Simulation summary

## orthorhombic CuPt₂Co₂ (110) surface (Imm2, orthorhombic), 6.4 Å film
HSE06 results
theoretical E_g: 0.00 eV

## tetragonal SnPb₄Se₂Te₃ (I4mm, tetragonal)
r²SCAN results
theoretical E_g: 0.39 eV

## monoclinic InCdAg₃Au₄ (Cm, monoclinic)
r²SCAN results
theoretical E_g: 0.00 eV

## tetragonal Pt₇MnGe₂ (100) surface (I4/mmm, tetragonal), 3.9 Å film
HSE06 results
theoretical E_g: 0.00 eV

## rhombohedral Pd₄Mo (101̄1) surface (R3̄m, rhombohedral), 4.7 Å film
HSE06 results
theoretical E_g: 0.00 eV

## monoclinic Zn₂Ca₃As₄ (C2/m, monoclinic)
r2SCAN+SOC results
theoretical E_g: 0.00 eV

## orthorhombic ordered In₀.₂Al₀.₈As₀.₂Sb₀.₄P₀.₄ (Imm2, orthorhombic)
PBEsol results
theoretical E_g: 0.71 eV

## monoclinic Nb₂TiSnS₈ (C2, monoclinic)
HSE06+D3(BJ) results
theoretical E_g: 0.00 eV

## In5Ga3Te4Se4 (Cm), sheet, 1 layer
HSE06+D3(BJ) results
theoretical E_g: 1.59 eV

## tetragonal LiSbSe₂ (I4₁/amd, tetragonal)
HSE06 results
theoretical E_g: 0.00 eV

## tetragonal Pt₂ZrSi₂ (P4/nmm, tetragonal)
HSE06 results
theoretical E_g: 0.00 eV

## hexagonal IrBa (112̄0) surface (P6₃/mmc, hexagonal), 10.5 Å film
r²SCAN results
theoretical E_g: 0.00 eV